According to DFT-HSE06, Cu₂SiSe₃ (space group Cc, No. 9) has a computed minimum direct energy gap of 1.40 eV.